ωB97M-V/SMD//B3LYP-D4 run on second transition state for Si–N bond cleavage in Si(NH2)3-NHSi(CH3)3 (SiCN cluster model) by H3PO4 in aqueous solution, 3 further explicit waters, etchant at 1 mol/L, associative path; at this point: 2 H transfers finished: Wiberg bond index of the Si–N bond to the leaving group = 0.69, IAO charge on the central Si atom = 1.71 e, IAO charge q(N) of the leaving atom = -1.13 e
ωB97M-V/SMD//B3LYP-D4 run on second transition state in the aqueous cleavage of the Si-N bond of SiH-NH at a corner of the cage Si4(NH)6, whose other corners bear H (a cluster model of silicon nitride) by HF, 3 further explicit waters, etchant at 1 mol/L, associative path; at this point: Si-N breaks finished: Wiberg bond index of the Si–N bond to the leaving group = 0.21, IAO charge on the central Si atom = 1.56 e, IAO charge q(N) of the leaving atom = -0.99 e
ωB97M-V/SMD//B3LYP-D4 run on second transition state in the aqueous cleavage of the Si-N bond of SiF3-N(SiH3)2 (a cluster model of silicon nitride) by two HF, 3 further explicit waters, etchant at 1 mol/L, its parts already together, associative path; at this point: H transfer finished: Wiberg bond index of the Si–N bond to the leaving group = 0.61, IAO charge on the central Si atom = 2.02 e, IAO charge q(N) of the leaving atom = -1.21 e
ωB97M-V/SMD//B3LYP-D4 run on first transition state in the aqueous cleavage of the Si-N bond of Si(NH2)2F-NHSiH3 (a cluster model of silicon nitride) by NH2OH (by its O), 3 further explicit waters, etchant at 1 mol/L, associative path; at this point: Si-O forms finished: Wiberg bond index of the Si–N bond to the leaving group = 0.79, IAO charge on the central Si atom = 1.85 e, IAO charge q(N) of the leaving atom = -1.19 e, WBI(Si–O, forming) = 0.08
ωB97M-V/SMD//B3LYP-D4 run on third intermediate in the aqueous cleavage of the Si-N bond of SiF3-NHSiH3 (a cluster model of silicon nitride) by HF with H3PO4, 3 further explicit waters, etchant at 1 mol/L, its parts already together, associative path; at this point: adduct finished: Wiberg bond index of the Si–N bond to the leaving group = 0.45, IAO charge on the central Si atom = 1.97 e, IAO charge q(N) of the leaving atom = -0.94 e, bond order (Wiberg) of the new Si–O linkage = 0.43
ωB97M-V/SMD//B3LYP-D4 run on fourth transition state in the aqueous cleavage of the Si-N bond of Si(NHSiH3)3-NH2 (a cluster model of silicon nitride) by water (helped by H2SO4), 3 further explicit waters, etchant at 1 mol/L, its parts already together, associative path; at this point: Si-N breaks finished: Wiberg bond index of the Si–N bond to the leaving group = 0.14, IAO charge on the central Si atom = 1.78 e, IAO charge q(N) of the leaving atom = -0.82 e
ωB97M-V/SMD//B3LYP-D4 run on second transition state in the aqueous cleavage of the Si-N bond of Si(OH)3-NHSiH3 (a cluster model of silicon nitride) by NH2OH (by its O), 3 further explicit waters, etchant at 1 mol/L, associative path; at this point: H transfer finished: Wiberg bond index of the Si–N bond to the leaving group = 0.41, IAO charge on the central Si atom = 1.82 e, IAO charge q(N) of the leaving atom = -0.93 e
ωB97M-V/SMD//B3LYP-D4 run on first intermediate in the aqueous cleavage of the Si-N bond of Si(OPO(OH)2)(OH)2-NHSiH3 (a cluster model of nitride in phosphoric acid) by water, 3 further explicit waters, in pure water, associative path; at this point: adduct finished: Wiberg bond index of the Si–N bond to the leaving group = 0.46, IAO charge on the central Si atom = 1.86 e, IAO charge q(N) of the leaving atom = -0.93 e
ωB97M-V/SMD//B3LYP-D4 run on first activated complex in the rupture of the Si–N bond of Si(NHSiH3)2(OH)–NHSiH3 (a cluster mimicking silicon nitride) by H2F3⁻ in aqueous medium, 3 further explicit waters, etchant at 1 mol/L, associative path; at this point: Si-F forms finished: Wiberg bond index of the Si–N bond to the leaving group = 0.53, IAO charge on the central Si atom = 1.79 e, IAO charge q(N) of the leaving atom = -0.95 e, WBI(Si–F, forming) = 0.12
ωB97M-V/SMD//B3LYP-D4 run on second intermediate in the aqueous cleavage of the Si-N bond of Si(NH2)2(OH)-NHSiH3 (a cluster model of silicon nitride) by HF with H3PO4, 3 further explicit waters, etchant at 1 mol/L, its parts already together, associative path; at this point: adduct finished: Wiberg bond index of the Si–N bond to the leaving group = 0.68, IAO charge on the central Si atom = 1.81 e, IAO charge q(N) of the leaving atom = -1.20 e, bond order (Wiberg) of the new Si–F linkage = 0.51
ωB97M-V/SMD//B3LYP-D4 run on first intermediate in the aqueous cleavage of the Si-N bond of SiH2(NH2)-NHSiH3 (a cluster model of hydrogen-rich nitride or polysilazane) by F⁻, 3 further explicit waters, etchant at 1 mol/L, associative path; at this point: adduct finished: Wiberg bond index of the Si–N bond to the leaving group = 0.71, IAO charge on the central Si atom = 1.30 e, IAO charge q(N) of the leaving atom = -1.17 e, bond order (Wiberg) of the new Si–F linkage = 0.37
ωB97M-V/SMD//B3LYP-D4 run on fourth transition state in the aqueous cleavage of the Si-N bond of Si(NH2)2(OH)-NHSiH3 (a cluster model of silicon nitride) by acetic acid, 3 further explicit waters, etchant at 1 mol/L, associative path; at this point: Si-O forms finished: Wiberg bond index of the Si–N bond to the leaving group = 0.73, IAO charge on the central Si atom = 1.78 e, IAO charge q(N) of the leaving atom = -1.18 e, WBI(Si–O, forming) = 0.12
ωB97M-V/SMD//B3LYP-D4 run on second transition state of NH3-aided water attack on the silicon nitride model cluster Si(NH2)3-NHSiH3 in aqueous solution (Si–N cleavage pathway), 3 further explicit waters, etchant at 1 mol/L, associative path; at this point: Si-N breaks and H transfer finished: Wiberg bond index of the Si–N bond to the leaving group = 0.46, IAO charge on the central Si atom = 1.70 e, IAO charge q(N) of the leaving atom = -1.08 e
ωB97M-V/SMD//B3LYP-D4 run on third saddle point on the path by which H3PO4 cleaves the Si–N bond of the silicon nitride model compound SiF3-NHSiH3 in water, 3 further explicit waters, etchant at 1 mol/L, associative path; at this point: Si-O forms finished: Wiberg bond index of the Si–N bond to the leaving group = 0.48, IAO charge on the central Si atom = 2.00 e, IAO charge q(N) of the leaving atom = -0.94 e, WBI(Si–O, forming) = 0.04
ωB97M-V/SMD//B3LYP-D4 run on fourth transition state in the aqueous cleavage of the Si-N bond of Si(NHSiH3)2(NH2)-NHSiH3 (a cluster model of silicon nitride) by acid hydrolysis with H3O⁺, 3 further explicit waters, etchant at 1 mol/L, associative path; at this point: Si-N breaks finished: Wiberg bond index of the Si–N bond to the leaving group = 0.16, IAO charge on the central Si atom = 1.79 e, IAO charge q(N) of the leaving atom = -0.99 e
ωB97M-V/SMD//B3LYP-D4 run on second transition state in the aqueous cleavage of the Si-N bond of Si(OH)3-NH2 (a cluster model of silicon nitride) by two HF, 3 further explicit waters, etchant at 1 mol/L, its parts already together, associative path; at this point: Si-N breaks finished: Wiberg bond index of the Si–N bond to the leaving group = 0.08, IAO charge on the central Si atom = 1.98 e, IAO charge q(N) of the leaving atom = -0.86 e
ωB97M-V/SMD//B3LYP-D4 run on third transition state in the aqueous cleavage of the Si-N bond of SiCl(OH)2-NHSiH3 (a cluster model of nitride with leftover Cl) by HF, 3 further explicit waters, etchant at 1 mol/L, associative path; at this point: Si-N breaks finished: Wiberg bond index of the Si–N bond to the leaving group = 0.22, IAO charge on the central Si atom = 1.79 e, IAO charge q(N) of the leaving atom = -0.97 e
ωB97M-V/SMD//B3LYP-D4 run on the sixth transition state in the aqueous cleavage of the Si-N bond of Si(NH2)3-N(SiH3)2 (a cluster model of silicon nitride) by HF with acetic acid, 3 further explicit waters, etchant at 1 mol/L, its parts already together, associative path; at this point: Si-N breaks finished: Wiberg bond index of the Si–N bond to the leaving group = 0.20, IAO charge on the central Si atom = 1.79 e, IAO charge q(N) of the leaving atom = -1.14 e
ωB97M-V/SMD//B3LYP-D4 run on third intermediate in the aqueous cleavage of the Si-N bond of Si(NH2)2F-NHSiH3 (a cluster model of silicon nitride) by H3PO4, 1 further explicit water, etchant at 1 mol/L, associative path; at this point: adduct finished: Wiberg bond index of the Si–N bond to the leaving group = 0.69, IAO charge on the central Si atom = 1.81 e, IAO charge q(N) of the leaving atom = -1.20 e
ωB97M-V/SMD//B3LYP-D4 run on first transition state in the aqueous cleavage of the Si-N bond of Si(OSiH3)(NH2)2-NHSiH3 (a cluster model of silicon oxynitride) by HF2⁻, 3 further explicit waters, etchant at 1 mol/L, associative path; at this point: Si-F forms finished: Wiberg bond index of the Si–N bond to the leaving group = 0.82, IAO charge on the central Si atom = 1.82 e, IAO charge q(N) of the leaving atom = -1.19 e, WBI(Si–F, forming) = 0.10
ωB97M-V/SMD//B3LYP-D4 run on the third transition state in the aqueous cleavage of the Si-N bond of Si(NH2)F2-NH2 (a cluster model of silicon nitride) by water, 3 further explicit waters, in pure water, associative path; at this point: 2 H transfers finished: Wiberg bond index of the Si–N bond to the leaving group = 0.65, IAO charge on the central Si atom = 1.88 e, IAO charge q(N) of the leaving atom = -0.97 e
ωB97M-V/SMD//B3LYP-D4 run on third transition state in the aqueous cleavage of the Si-N bond of Si(NH2)2F-NHSiH3 (a cluster model of silicon nitride) by water, no further explicit waters, etchant at 1 mol/L, associative path; at this point: Si-N breaks finished: Wiberg bond index of the Si–N bond to the leaving group = 0.19, IAO charge on the central Si atom = 1.80 e, IAO charge q(N) of the leaving atom = -0.97 e
ωB97M-V/SMD//B3LYP-D4 run on third transition state for Si–N bond cleavage by aqueous HF2⁻ in the silicon nitride cluster model Si(OH)3-N(SiH3)2, 3 further explicit waters, etchant at 1 mol/L, associative path; at this point: Si-N breaks finished: Wiberg bond index of the Si–N bond to the leaving group = 0.21, IAO charge on the central Si atom = 1.93 e, IAO charge q(N) of the leaving atom = -1.14 e
ωB97M-V/SMD//B3LYP-D4 run on the second intermediate in the aqueous cleavage of the Si-N bond of Si(OPO(OH)2)(OH)2-NHSiH3 (a cluster model of nitride in phosphoric acid) by water (helped by H3PO4), 3 further explicit waters, etchant at 1 mol/L, associative path; at this point: adduct finished: Wiberg bond index of the Si–N bond to the leaving group = 0.41, IAO charge on the central Si atom = 1.87 e, IAO charge q(N) of the leaving atom = -0.93 e